DFT results

hexagonal MoN (molybdenum mononitride) (space group No. 194) | PBE+D3(BJ) | crystal density: 9.250 g/cm³ | mean NN distance: 2.150 Å | a-axis lattice constant: 2.835 Å | lattice parameter c: 11.35 Å | minimum Mo–neighbor distance d_min: 2.134 Å [experiment: MoN (hexagonal): density = 9.18 g/cm³ (theoretical density)]
ZrAg (space group Pm-3m) | r2SCAN meta-GGA | crystal density: 8.208 g/cm³ | mean NN distance: 2.969 Å | a-axis lattice constant: 3.428 Å | minimum Ag–neighbor distance d_min: 2.969 Å
monoclinic ordered Bi2Se0.5Te2.5 (space group No. 8) | rVV10 | crystal density: 7.436 g/cm³ | mean NN distance: 2.981 Å | a-axis lattice constant: 15.92 Å | lattice parameter b: 4.370 Å | lattice parameter c: 9.995 Å | conventional unit cell angle β: 94.05 deg
trigonal AgCuB2C2 (space group No. 164) | GGA-PBEsol | crystal density: 6.224 g/cm³ | mean NN distance: 1.906 Å | a-axis lattice constant: 2.732 Å | lattice parameter c: 8.961 Å | avg. NN distance at the Cu site (12 neighbors): 2.406 Å
tetragonal CuRuTi2 (space group No. 123) | GGA-PBEsol | crystal density: 7.690 g/cm³ | mean NN distance: 2.631 Å | a-axis lattice constant: 3.055 Å | lattice parameter c: 6.025 Å | avg. NN distance at the Ru site (8 neighbors): 2.630 Å
cubic Al4CaMgO8 (space group No. 216) | GGA-PBEsol | crystal density: 3.498 g/cm³ | mean NN distance: 1.948 Å | a-axis lattice constant: 8.292 Å | avg. NN distance at the Ca site (4 neighbors): 2.082 Å
SrCaHf2O6 (space group Cmmm) | r2SCAN meta-GGA | crystal density: 7.222 g/cm³ | mean NN distance: 2.166 Å | a-axis lattice constant: 8.009 Å | lattice parameter b: 8.073 Å | lattice parameter c: 4.130 Å | avg. NN distance at the Hf site (6 neighbors): 2.071 Å
cubic CoBe (space group No. 221) | GGA-PBEsol | crystal density: 6.686 g/cm³ | mean NN distance: 2.221 Å | a-axis lattice constant: 2.565 Å | avg. NN distance at the Co site (8 neighbors): 2.221 Å [experiment: density = 6.307 g/cm³ (X-ray density), a = 2.611 Å (CsCl type (B2))]
HfSn3O8 (space group Amm2) | GGA-PBEsol | crystal density: 8.111 g/cm³ | mean NN distance: 2.032 Å | a-axis lattice constant: 3.518 Å | lattice parameter b: 7.221 Å | lattice parameter c: 10.68 Å | avg. NN distance at the Sn site (4 neighbors): 2.043 Å
tetragonal GeIn2S2Te2 (space group No. 119) | GGA-PBE | crystal density: 5.582 g/cm³ | mean NN distance: 2.681 Å | a-axis lattice constant: 5.979 Å | lattice parameter c: 10.35 Å | avg. NN distance at the In site (6 neighbors): 2.904 Å
hexagonal HfN (hafnium nitride) (space group No. 194) | GGA-PBEsol | crystal density: 13.95 g/cm³ | a-axis lattice constant: 3.131 Å | avg. NN distance at the Hf site (6 neighbors): 2.256 Å [experiment: HfN (NaCl type, Fm-3m): density = 13.6 g/cm³]
Li6MnCl8 (space group Fm-3m) | GGA-PBE | crystal density: 2.275 g/cm³ | mean NN distance: 2.559 Å | a-axis lattice constant: 10.35 Å | avg. NN distance at the Li site (6 neighbors): 2.589 Å
rhombohedral NiLaO3 | GGA-PBEsol | crystal density: 7.455 g/cm³ | mean NN distance: 2.021 Å | a-axis lattice constant: 5.413 Å | lattice parameter c: 12.94 Å | avg. NN distance at the La site (6 neighbors): 2.557 Å [experiment: density = 7.212 g/cm³ (perovskite, from unit-cell volume), a = 5.452, c = 13.157 Å (rhombohedral perovskite)]
trigonal Nb2SrSn3O9 (space group No. 164) | GGA-PBEsol | crystal density: 5.510 g/cm³ | mean NN distance: 2.091 Å | a-axis lattice constant: 5.769 Å | lattice parameter c: 8.088 Å | mean first-shell distance at the Sn site: 2.784 Å
orthorhombic TaScLa2 (space group No. 25) | DFT-LDA | crystal density: 8.570 g/cm³ | mean NN distance: 3.113 Å | a-axis lattice constant: 3.141 Å | lattice parameter b: 5.421 Å | lattice parameter c: 5.732 Å | avg. NN distance at the Ta site (12 neighbors): 3.238 Å
orthorhombic AgIrW2 (space group No. 25) | GGA-PBE | crystal density: 17.68 g/cm³ | mean NN distance: 2.780 Å | a-axis lattice constant: 2.784 Å | lattice parameter b: 4.535 Å | lattice parameter c: 4.968 Å | avg. NN distance at the Ag site (12 neighbors): 2.813 Å